formula	symmetry	functional	energy relative to the composition-weighted average of In3P2As and In3P2Sb in their C2221 forms [meV/atom]
In6P4SbAs	C2, No. 5	DFT-PBE	4.197